1. a Si dangling bond (backed by two Si and one O) near the interface of La-doped HfO2/SiO2 on Si(001), 0.5 Å into the Si from interface 1, the upper (001) face of Si against SiO2, total charge 0, reaction: Si• + H2 → Si-H + H: HISS + transition-state theory with a kT/h prefactor (remark: one path at one site in one model; the released atom ends up bonded, not free; may include a change elsewhere in the stack; the same calculation in HSE06 missed its lab check) log10 of the ZPE-corrected forward rate constant in s⁻¹ at 125 °C 2.8, log10 of the ZPE-corrected forward rate constant in s⁻¹ at 400 °C 7.2
2. near-interface As dangling bond back-bonded to one Al, one Ga and one In in Al2O3/As-terminated In0.5Ga0.5As(001), 1.1 Å into the In0.5Ga0.5As from interface 1, the upper As-terminated (001) face of In0.5Ga0.5As against Al2O3, total charge +1, reaction: As-H + H on an anion → bare As + H2: HSE06 + transition-state theory with a kT/h prefactor (remark: one path at one site in one model; the bonds that change differ from those named; not checked against measurements) log10 of the ZPE-corrected forward rate constant in s⁻¹ at 125 °C 1.2, log10 of the ZPE-corrected forward rate constant in s⁻¹ at 400 °C 6.2, log10 k_r (s⁻¹, ZPE-corrected, T = 125 °C) 3.7, log10 k_r (s⁻¹, ZPE-corrected, T = 400 °C) 7.7
3. oxygen vacancy (V_O) close to the interface between amorphous Al2O3 and amorphous InGaZnO4, 1.4 Å into the amorphous Al2O3 from interface 2, total charge 0, reaction: the O vacancy + H2 → 2 H on its cations: r²SCAN + transition-state theory with a kT/h prefactor (remark: one path at one site in one model; not checked against measurements) log10 of the ZPE-corrected forward rate constant in s⁻¹ at 125 °C -2.5, log10 of the ZPE-corrected forward rate constant in s⁻¹ at 400 °C 4.0, log10 k_r (s⁻¹, ZPE-corrected, T = 125 °C) -11.1, log10 k_r (s⁻¹, ZPE-corrected, T = 400 °C) -1.1
4. near-interface V_O, SiO2 on the polar faces of GaN, 0.7 Å into the amorphous SiO2 from interface 1, the Ga face, (0001), of GaN against SiO2, total charge 0, reaction: the O vacancy + H2 → 2 H on its cations: HSE06 + transition-state theory with a kT/h prefactor (remark: one path at one site in one model; not checked against measurements) log10 of the ZPE-corrected forward rate constant in s⁻¹ at 125 °C 8.2, log10 of the ZPE-corrected forward rate constant in s⁻¹ at 400 °C 10.4, log10 k_r (s⁻¹, ZPE-corrected, T = 125 °C) -8.1, log10 k_r (s⁻¹, ZPE-corrected, T = 400 °C) 0.7
5. normal Si–Si bond close to the interface between a nitrided SiO2 film and a (001)-oriented Si substrate, 1.2 Å into the Si from interface 1, total charge 0, reaction: Si-Si + NH3 → Si-NH2 + H-Si: HSE06 + transition-state theory with a kT/h prefactor (remark: one path at one site in one model; not checked against measurements) log10 of the ZPE-corrected forward rate constant in s⁻¹ at 125 °C -11.7, log10 of the ZPE-corrected forward rate constant in s⁻¹ at 400 °C -1.4, log10 k_r (s⁻¹, ZPE-corrected, T = 125 °C) -4.2, log10 k_r (s⁻¹, ZPE-corrected, T = 400 °C) 3.0
6. V_O defect in the interface region of Al2O3 on GaN(0001), 1.1 Å into the amorphous Al2O3 from interface 1, the Ga face, (0001), of GaN against Al2O3, total charge 0, reaction: the O vacancy + H2 → 2 H on its cations: HISS + transition-state theory with a kT/h prefactor (remark: one path at one site in one model; not checked against measurements) log10 of the ZPE-corrected forward rate constant in s⁻¹ at 125 °C 7.7, log10 of the ZPE-corrected forward rate constant in s⁻¹ at 400 °C 10.0, log10 k_r (s⁻¹, ZPE-corrected, T = 125 °C) -15.1, log10 k_r (s⁻¹, ZPE-corrected, T = 400 °C) -3.4
7. oxygen vacancy (V_O) close to the interface between amorphous Al2O3 and amorphous InGa3Zn2O8, 1.3 Å into the amorphous Al2O3 from interface 2, total charge +1, reaction: H in the O vacancy → the vacancy + H on a nearby anion: HSE06 + transition-state theory with a kT/h prefactor (remark: one path at one site in one model; not checked against measurements) log10 of the ZPE-corrected forward rate constant in s⁻¹ at 125 °C -9.3, log10 of the ZPE-corrected forward rate constant in s⁻¹ at 400 °C 0.0, log10 k_r (s⁻¹, ZPE-corrected, T = 125 °C) 3.5, log10 k_r (s⁻¹, ZPE-corrected, T = 400 °C) 7.6
8. a C dangling bond (backed by three Si) near the interface of SiO2 on the polar faces of 4H-SiC, 0.8 Å into the 4H-SiC from interface 2, the C face, (000-1), of 4H-SiC against SiO2, total charge 0, reaction: C• + H2 → C-H + H: r²SCAN+rVV10 + transition-state theory with a kT/h prefactor (remark: one path at one site in one model; the same calculation in HSE06 missed its lab check) log10 of the ZPE-corrected forward rate constant in s⁻¹ at 125 °C 5.3, log10 of the ZPE-corrected forward rate constant in s⁻¹ at 400 °C 8.6, log10 k_r (s⁻¹, ZPE-corrected, T = 125 °C) 7.7, log10 k_r (s⁻¹, ZPE-corrected, T = 400 °C) 10.0
9. regular network Zn-O bond near the interface of a-InGaZnO4 with an a-SiO2 overlayer, 0.6 Å into the amorphous SiO2 from interface 1, total charge 0, reaction: Zn-O + HF → Zn-F + H-O: r²SCAN + transition-state theory with a kT/h prefactor (remark: one path at one site in one model; not checked against measurements) log10 of the ZPE-corrected forward rate constant in s⁻¹ at 125 °C -1.6, log10 of the ZPE-corrected forward rate constant in s⁻¹ at 400 °C 4.6
10. trivalent silicon defect (neighbors: 2 Ge + 1 O) near the interface of Si-lattice-matched strained Si0.75Ge0.25(001) with a HfO2-on-SiO2 dielectric, 0.4 Å into the Si0.75Ge0.25 from interface 4, the lower (001) face of Si0.75Ge0.25 against SiO2, total charge 0, reaction: Si-H + H2O → Si-OH + H2: r²SCAN+rVV10 + transition-state theory with a kT/h prefactor (remark: one path at one site in one model; not checked against measurements) log10 of the ZPE-corrected forward rate constant in s⁻¹ at 125 °C -16.1, log10 of the ZPE-corrected forward rate constant in s⁻¹ at 400 °C -4.0
11. N dangling bond bonded to two Si, close to the interface of Si3N4 on (001) Si, 1.6 Å into the amorphous Si3N4 from interface 2, total charge 0, reaction: N-H → bare N + H in a nearby bond: HISS + transition-state theory with a kT/h prefactor (remark: one path at one site in one model; not checked against measurements) log10 of the ZPE-corrected forward rate constant in s⁻¹ at 125 °C -29.5, log10 of the ZPE-corrected forward rate constant in s⁻¹ at 400 °C -12.0
12. dangling bond on an N atom bonded to three Ga, near SiO2/polar-Al0.25Ga0.75N interfaces, 0.9 Å into the Al0.25Ga0.75N from interface 2, the N face, (000-1), of Al0.25Ga0.75N against SiO2, total charge 0, reaction: N• + H2 → N-H + H: HSE06 + transition-state theory with a kT/h prefactor (remark: one path at one site in one model; a route with other bond changes is lower; a higher saddle may be missing; not checked against measurements) log10 of the ZPE-corrected forward rate constant in s⁻¹ at 125 °C -1.6, log10 of the ZPE-corrected forward rate constant in s⁻¹ at 400 °C 4.5, log10 k_r (s⁻¹, ZPE-corrected, T = 125 °C) -6.7, log10 k_r (s⁻¹, ZPE-corrected, T = 400 °C) 1.5
13. a Ge dangling bond (backed by three Si) near the interface of SiO2 on relaxed Si0.75Ge0.25(001), 0.5 Å into the Si0.75Ge0.25 from interface 2, total charge 0, reaction: Ge• + H2 → Ge-H + H: LC-ωPBE + transition-state theory with a kT/h prefactor (remark: one path at one site in one model; the same calculation in HSE06 missed its lab check) log10 of the ZPE-corrected forward rate constant in s⁻¹ at 125 °C -2.1, log10 of the ZPE-corrected forward rate constant in s⁻¹ at 400 °C 4.2
14. Ga dangling bond back-bonded to three N atoms near the interface of Si3N4 on the polar faces of GaN, 0.6 Å into the GaN from interface 1, the Ga face, (0001), of GaN against Si3N4, total charge 0, reaction: Ga• + H2 → Ga-H + H: HISS + transition-state theory with a kT/h prefactor (remark: one path at one site in one model; the released atom ends up bonded, not free; not checked against measurements) log10 of the ZPE-corrected forward rate constant in s⁻¹ at 125 °C 6.6, log10 of the ZPE-corrected forward rate constant in s⁻¹ at 400 °C 9.4, log10 k_r (s⁻¹, ZPE-corrected, T = 125 °C) -2.6, log10 k_r (s⁻¹, ZPE-corrected, T = 400 °C) 4.0
15. oxygen vacancy near the interface of silicon (001) with Si4O5N2, 0.3 Å into the amorphous Si4O5N2 from interface 1, total charge 0, reaction: Si-Si + NH3 → Si-NH2 + H-Si: r²SCAN+rVV10 + transition-state theory with a kT/h prefactor (remark: one path at one site in one model; an end point may not be fully relaxed; more than one step, with one saddle converged; not checked against measurements) log10 of the ZPE-corrected forward rate constant in s⁻¹ at 125 °C -10.5, log10 of the ZPE-corrected forward rate constant in s⁻¹ at 400 °C -0.7, log10 k_r (s⁻¹, ZPE-corrected, T = 125 °C) -20.6, log10 k_r (s⁻¹, ZPE-corrected, T = 400 °C) -6.7
16. oxygen vacancy (V_O) close to the interface between amorphous HfO2 and amorphous Al2O3, 1.9 Å into the amorphous Al2O3 from interface 1, total charge 0, reaction: the O vacancy + H2 → 2 H on its cations: r²SCAN+rVV10 + transition-state theory with a kT/h prefactor (remark: one path at one site in one model; not checked against measurements) log10 of the ZPE-corrected forward rate constant in s⁻¹ at 125 °C 3.8, log10 of the ZPE-corrected forward rate constant in s⁻¹ at 400 °C 7.8, log10 k_r (s⁻¹, ZPE-corrected, T = 125 °C) -11.5, log10 k_r (s⁻¹, ZPE-corrected, T = 400 °C) -1.3
17. regular Hf-O bond near the interface of amorphous HfO2 on monolayer WS2, 2.2 Å into the amorphous HfO2 from interface 1, total charge 0, reaction: Hf-O + H2 → Hf-H + H-O: HISS + transition-state theory with a kT/h prefactor (remark: one path at one site in one model; not checked against measurements) log10 of the ZPE-corrected forward rate constant in s⁻¹ at 125 °C 4.4, log10 of the ZPE-corrected forward rate constant in s⁻¹ at 400 °C 8.1, log10 k_r (s⁻¹, ZPE-corrected, T = 125 °C) 10.1, log10 k_r (s⁻¹, ZPE-corrected, T = 400 °C) 11.5
18. oxygen vacancy (V_O) close to the interface between amorphous HfO2 and amorphous InGaZn4O7, 0.8 Å into the amorphous HfO2 from interface 2, total charge +2, reaction: H in the O vacancy + H on a nearby anion → the vacancy + H2: HSE06 + transition-state theory with a kT/h prefactor (remark: one path at one site in one model; the reactants have a lower arrangement; not checked against measurements) log10 of the ZPE-corrected forward rate constant in s⁻¹ at 125 °C 10.9, log10 of the ZPE-corrected forward rate constant in s⁻¹ at 400 °C 12.0
19. O vacancy near the interface of amorphous Al2O3 on the (001) surface of bixbyite In2O3, 5.2 Å into the amorphous Al2O3 from interface 1, total charge 0, reaction: the O vacancy + H2 → 2 H on its cations: HSE06 + transition-state theory with a kT/h prefactor (remark: one path at one site in one model; not checked against measurements) log10 of the ZPE-corrected forward rate constant in s⁻¹ at 125 °C 3.1, log10 of the ZPE-corrected forward rate constant in s⁻¹ at 400 °C 7.3, log10 k_r (s⁻¹, ZPE-corrected, T = 125 °C) -15.1, log10 k_r (s⁻¹, ZPE-corrected, T = 400 °C) -3.5
20. O vacancy near the interface of monoclinic HfO2(001) on amorphous SiO2, 0.6 Å into the amorphous SiO2 from interface 1, total charge +1, reaction: H in the O vacancy → the vacancy + H on a nearby anion: HSE06 + transition-state theory with a kT/h prefactor (remark: one path at one site in one model; not checked against measurements) log10 of the ZPE-corrected forward rate constant in s⁻¹ at 125 °C -13.5, log10 of the ZPE-corrected forward rate constant in s⁻¹ at 400 °C -2.5, log10 k_r (s⁻¹, ZPE-corrected, T = 125 °C) 3.3, log10 k_r (s⁻¹, ZPE-corrected, T = 400 °C) 7.5
21. regular network In-O bond near the interface of a-In3GaZn2O8 with an a-HfO2 overlayer, 2.3 Å into the amorphous In3GaZn2O8 from interface 1, total charge 0, reaction: In-O + H2 → In-H + H-O: r²SCAN+rVV10 + transition-state theory with a kT/h prefactor (remark: one path at one site in one model; the bonds that change differ from those named; not checked against measurements) log10 of the ZPE-corrected forward rate constant in s⁻¹ at 125 °C -0.5, log10 of the ZPE-corrected forward rate constant in s⁻¹ at 400 °C 5.2, log10 k_r (s⁻¹, ZPE-corrected, T = 125 °C) 9.1, log10 k_r (s⁻¹, ZPE-corrected, T = 400 °C) 10.9
22. unsaturated bond on a Si atom bonded to three other Si atoms, close to the interface of HfO2 on Si(001), 0.6 Å into the Si from interface 1, the upper (001) face of Si against HfO2, total charge 0, reaction: Si-H → H in one of that atom's back bonds: RPBE + transition-state theory with a kT/h prefactor (remark: one path at one site in one model; the same calculation in HSE06 missed its lab check) log10 of the ZPE-corrected forward rate constant in s⁻¹ at 125 °C -3.5, log10 of the ZPE-corrected forward rate constant in s⁻¹ at 400 °C 3.4
23. Si(001)/Si2N2O interface, Si dangling bond (backed by three Si, a centre of the Pb family) near the interface, 0.8 Å into the Si from interface 1, total charge +1, reaction: Si-H + H on an anion → bare Si + H2: HSE06 + transition-state theory with a kT/h prefactor (remark: one path at one site in one model; the H2 is bound to the site; this method missed its lab check) log10 of the ZPE-corrected forward rate constant in s⁻¹ at 125 °C 7.6, log10 of the ZPE-corrected forward rate constant in s⁻¹ at 400 °C 10.0, log10 k_r (s⁻¹, ZPE-corrected, T = 125 °C) 8.1, log10 k_r (s⁻¹, ZPE-corrected, T = 400 °C) 10.3
24. regular network Hf-O bond near the interface of a-InGa3Zn2O8 with an a-HfO2 overlayer, 1.7 Å into the amorphous HfO2 from interface 1, total charge 0, reaction: Hf-O + H2 → Hf-H + H-O: RPBE + transition-state theory with a kT/h prefactor (remark: one path at one site in one model; not checked against measurements) log10 of the ZPE-corrected forward rate constant in s⁻¹ at 125 °C -3.1, log10 of the ZPE-corrected forward rate constant in s⁻¹ at 400 °C 3.7, log10 k_r (s⁻¹, ZPE-corrected, T = 125 °C) 6.1, log10 k_r (s⁻¹, ZPE-corrected, T = 400 °C) 9.1
25. oxygen vacancy (V_O) close to the interface between amorphous ZrO2 and amorphous Al2O3, 0.1 Å into the amorphous Al2O3 from interface 1, total charge +1, reaction: H in the O vacancy → the vacancy + H on a nearby anion: HISS + transition-state theory with a kT/h prefactor (remark: one path at one site in one model; not checked against measurements) log10 of the ZPE-corrected forward rate constant in s⁻¹ at 125 °C -15.6, log10 of the ZPE-corrected forward rate constant in s⁻¹ at 400 °C -3.7
26. non-defect O atom near the interface of a-InGaZnO4 with an a-HfO2 overlayer, 0.0 Å into the amorphous HfO2 from interface 1, total charge +1, reaction: O-H → H on another O, sought towards the channel's middle: r²SCAN + transition-state theory with a kT/h prefactor (remark: one path at one site in one model; may include a change elsewhere in the stack; not checked against measurements) log10 of the ZPE-corrected forward rate constant in s⁻¹ at 125 °C 10.7, log10 of the ZPE-corrected forward rate constant in s⁻¹ at 400 °C 11.8
27. oxygen vacancy (V_O) close to the interface between amorphous Al2O3 and amorphous In3GaZn2O8, 1.7 Å into the amorphous In3GaZn2O8 from interface 2, total charge 0, reaction: the O vacancy + H2 → 2 H on its cations: HSE06 + transition-state theory with a kT/h prefactor (remark: one path at one site in one model; an end point may not be fully relaxed; not checked against measurements) log10 of the ZPE-corrected forward rate constant in s⁻¹ at 125 °C 0.3, log10 of the ZPE-corrected forward rate constant in s⁻¹ at 400 °C 5.7, log10 k_r (s⁻¹, ZPE-corrected, T = 125 °C) -0.2, log10 k_r (s⁻¹, ZPE-corrected, T = 400 °C) 5.4
28. trivalent Ge center back-bonded to two Ge atoms and one O atom near the Ge(001)/SiO2 interface, 0.6 Å into the Ge from interface 1, total charge 0, reaction: Ge-H → bare Ge + H in a nearby bond: HSE06 + transition-state theory with a kT/h prefactor (remark: one path at one site in one model; not checked against measurements) log10 of the ZPE-corrected forward rate constant in s⁻¹ at 125 °C -10.8, log10 of the ZPE-corrected forward rate constant in s⁻¹ at 400 °C -0.9, log10 k_r (s⁻¹, ZPE-corrected, T = 125 °C) 5.5, log10 k_r (s⁻¹, ZPE-corrected, T = 400 °C) 8.8
29. dangling bond on an Al atom bonded to three N, near Si3N4/polar-Al0.25Ga0.75N interfaces, 0.7 Å into the Al0.25Ga0.75N from interface 1, the metal face, (0001), of Al0.25Ga0.75N against Si3N4, total charge 0, reaction: Al• + H2 → Al-H + H: HISS + transition-state theory with a kT/h prefactor (remark: one path at one site in one model; the H2 is bound to the site; the released atom ends up bonded, not free; not checked against measurements) log10 of the ZPE-corrected forward rate constant in s⁻¹ at 125 °C 7.2, log10 of the ZPE-corrected forward rate constant in s⁻¹ at 400 °C 9.8, log10 k_r (s⁻¹, ZPE-corrected, T = 125 °C) -1.9, log10 k_r (s⁻¹, ZPE-corrected, T = 400 °C) 4.4
30. unsaturated bond on a Ge atom bonded to three other Ge atoms, close to the interface of GeO2 on Ge(001), 1.5 Å into the Ge from interface 2, total charge +1, reaction: Ge-H + H on an anion → bare Ge + H2: r²SCAN + transition-state theory with a kT/h prefactor (remark: one path at one site in one model; the reactants have a lower arrangement; not checked against measurements) log10 of the ZPE-corrected forward rate constant in s⁻¹ at 125 °C 3.5, log10 of the ZPE-corrected forward rate constant in s⁻¹ at 400 °C 7.6
31. oxygen vacancy (V_O) close to the interface between amorphous HfO2 and amorphous In2O3, 0.6 Å into the amorphous In2O3 from interface 1, total charge 0, reaction: the O vacancy + H2 → 2 H on its cations: HISS + transition-state theory with a kT/h prefactor (remark: one path at one site in one model; not checked against measurements) log10 of the ZPE-corrected forward rate constant in s⁻¹ at 125 °C -0.7, log10 of the ZPE-corrected forward rate constant in s⁻¹ at 400 °C 5.1, log10 k_r (s⁻¹, ZPE-corrected, T = 125 °C) -3.3, log10 k_r (s⁻¹, ZPE-corrected, T = 400 °C) 3.6
32. silicon dangling bond back-bonded to three oxygen atoms near the interface of SiO2 with Si0.5Ge0.5(001) coherently strained to Si, 3.6 Å into the amorphous SiO2 from interface 2, total charge 0, reaction: Si• + H2 → Si-H + H: HSE06 + transition-state theory with a kT/h prefactor (remark: one path at one site in one model; this method missed its lab check) log10 of the ZPE-corrected forward rate constant in s⁻¹ at 125 °C 8.6, log10 of the ZPE-corrected forward rate constant in s⁻¹ at 400 °C 10.6